DFT results

- an α-In2Se3-type monolayer of AlGaSeTe2 (Te-Al-Se-Ga-Te from the bottom), the polar form is the one with its fourfold metal below, in a form with sixfold metals and the middle anion off-centre, on its own relaxed lattice: LDA (remark: not checked against measurements; the gap closes away from the polar form, so it's sensitive to the k-mesh; the polar form is unstable) energy relative to the polar form -15.13 meV per 5-atom cell
- gaseous pentacarbonyliron (Fe(CO)5), O atom (bonded to C; the lower in binding energy of 2 such; one of 3 alike), isolated-molecule calculation: all-electron r2SCAN ΔSCF on r2SCAN+rVV10 geometries O 1s binding energy shift relative to O bonded to 2 H in gas-phase H2O -0.03 eV
- amorphous SiO2 surface with 4.1 OH groups per square nanometer, reaction O-H* + O-Al(acac)2* → (O)2Al(acac)* + Hacac (later ligand exchange; following O-H* + Al(acac)3 → O-Al(acac)2* + Hacac; the grafted Al is bonded to one O of the surface), 1.45 nm² supercell: rev-vdW-DF2//r2SCAN+rVV10 (remark: r2SCAN+rVV10 missed its lab check on barriers; may be largely strain; one patch of a glass that a learned potential made) activation energy 1.28 eV, reverse barrier height measured from the adsorbed product state 0.27 eV, effective barrier with desorption included (largest climb from any state to a later one along the reaction path) 1.68 eV
- amorphous Zr2Al2O7, reaction Zr-O + HBr → Zr-Br + H-O of one molecule with one Zr-O bond, at one 2.19 Å bond picked as typical, with the attacked Zr bonded to 7 O, and the leaving O to 1 Al and 3 Zr at angles of 101°, 105° and 114° to the bond: transition-state theory on r2SCAN+rVV10 (remark: not checked against measurements; a learned potential made the glass; other bonds change too; the highest of 2 saddles; the attacked bond doesn't fully break; no tunnelling or back reaction) decadic logarithm of the kinetic prefactor in s⁻¹ with the zero-point vibrational term at 25 °C 13.5, decadic logarithm of the kinetic prefactor in s⁻¹ with the zero-point vibrational term at 400 °C 13.3, decadic logarithm of the kinetic prefactor in s⁻¹ with the zero-point vibrational term at 900 °C 13.3